formula, space group, case, theory, remark, result
Nb1 Pt1 S6 Sn1, "Cm, #8", -, PBE+D3(BJ), -, E_f -0.63 eV/atom
Al1 N4 Y3, "I4/mmm, #139", Immm order with 50% unlike pairs, WC, doubtful: it includes the strain energy of another functional's geometry, E_f -1.74 eV/atom
Hf2 Nb1 O8 Zr1, "R3m, #160", -, DFT-PBEsol, doubtful, density of states within about 0.4 eV of the Fermi energy 0.325 states/eV per atom
Mg4Zn3O7, Cm, -1.5% uniaxial strain along [001], rigid-ion Morse (force field), -, V/N 9.3 Å³/atom